YTiSi2O7 (space group C2)
functional: TASK
largest atomic spin magnetic moment: 0.945 μB

InNiF6 (space group R-3), (10-10) surface, 5.8 Å thick film
functional: GGA-PBEsol
largest atomic spin magnetic moment: 1.885 μB

U2Ir2In (space group P4/mbm), (100) surface, 11.4 Å thick film
functional: GGA-PBEsol
remark: doubtful
largest atomic spin magnetic moment: 1.961 μB

Cr2CoGaO6 (space group R3)
functional: GGA-PBEsol
largest atomic spin magnetic moment: 2.456 μB

TiVO4 (space group Pca21)
functional: GGA-PBEsol
largest atomic spin magnetic moment: 0.791 μB

Sr2Sn, (001)-oriented film, ca. 10 Å thick, outermost strontium exchanged for europium
functional: r²SCAN
largest atomic spin magnetic moment: 6.999 μB

NpOSe (space group P4/nmm)
functional: PBEsol+U
largest atomic spin magnetic moment: 2.987 μB

LiMnF4 (space group P21/c), (110) surface, 8.5 Å thick film
functional: HISS
largest atomic spin magnetic moment: 3.477 μB

VCl3 (space group C2/m)
functional: HSE06+D3(BJ)
largest atomic spin magnetic moment: 1.839 μB

SrAgCrSe3 (space group P21/m)
functional: r²SCAN
largest atomic spin magnetic moment: 3.108 μB

ZrNbFe3Co (space group R3m)
functional: GGA-PBEsol
remark: not the ground state; doubtful
largest atomic spin magnetic moment: 1.011 μB
energy of mixing ΔE_mix (reference states: ZrNbCo4 and ZrNbFe4, both in space group F-43m): 0.334 meV per atom

CaCo2B2N (space group I4/mmm), (100) surface, 6.9 Å thick film
functional: HSE12s
largest atomic spin magnetic moment: 1.883 μB

Cs2SrMnBr6 (space group P-3m1)
functional: r²SCAN
largest atomic spin magnetic moment: 4.620 μB

epsilon-TiO, substitutional chromium impurity at the titanium site (3-fold site), 1 in every 18 substituted
functional: HSE
remark: doubtful: differences from other cells or methods may come from unequal k-meshes, smearings or other settings
largest atomic spin magnetic moment: 2.867 μB

B3 MgTe, substitutional sodium impurity at the magnesium site, 1 in every 16 substituted
functional: r²SCAN
largest atomic spin magnetic moment: 0.095 μB

ScGe2TaO8 (space group I-4m2), neutral interstitial hydrogen, 24 atoms per supercell
functional: r2SCAN+rVV10
remark: doubtful: differences from other cells or methods may come from unequal k-meshes, smearings or other settings
largest atomic spin magnetic moment: 0.443 μB

VTaO4 (space group P21/c), (001) surface, 5.0 Å thick film
functional: r2SCAN+D3(BJ)
largest atomic spin magnetic moment: 1.553 μB

CuNb2O6 (space group P-1)
functional: BLYP
remark: not the ground state
largest atomic spin magnetic moment: 0.599 μB

KNiRhCl6 (space group P312)
functional: GGA-PBEsol
largest atomic spin magnetic moment: 1.413 μB

CrAuF6 (space group R-3)
functional: AK13
largest atomic spin magnetic moment: 2.607 μB

γ-MnSe, (10-10) surface, 14.3 Å thick film
functional: GGA-PBEsol
remark: not the ground state
largest atomic spin magnetic moment: 4.239 μB

RuIr2Co9 (space group P-6m2), substitutional iron impurity at the cobalt site (site 5 of 5), doped with 11.1% iron
functional: HSE12s
largest atomic spin magnetic moment: 3.418 μB

AgCoF4 (space group Cmmm), (010) surface, 7.2 Å film
functional: GGA-PBEsol
remark: not the ground state
largest atomic spin magnetic moment: 2.913 μB

BaYb2NiO5 (space group Immm)
functional: r²SCAN
remark: 4f moments left out
largest atomic spin magnetic moment: 1.640 μB

FeN4 (space group P-1), (110) surface, 7.1 Å film
functional: HSE
largest atomic spin magnetic moment: 3.002 μB

CoOsF6 (space group R-3), (11-20) surface, 7.8 Å film
functional: HISS
largest atomic spin magnetic moment: 2.724 μB

NaTmS2O8 (space group P21/m)
functional: r²SCAN
largest atomic spin magnetic moment: 1.897 μB

H4CoO2Br2 (space group C2/m)
functional: GGA-PBEsol
largest atomic spin magnetic moment: 2.426 μB

CaCoF4 (space group I41/a), (101) surface, 9.4 Å film
functional: r²SCAN
largest atomic spin magnetic moment: 2.669 μB

UCu2Si2 (space group I4/mmm), (100) surface, 7.8 Å thick film
functional: GGA-PBEsol
remark: doubtful: the result may have an error that comes from the set-up or the analysis
largest atomic spin magnetic moment: 2.337 μB

NpCl3 (space group P63/m), (0001) surface, 4.2 Å thick film
functional: HSE
largest atomic spin magnetic moment: 3.928 μB

V2Sn3S10 (space group C2/m), two-dimensional crystal, 2-layer
functional: r²SCAN
largest atomic spin magnetic moment: 1.107 μB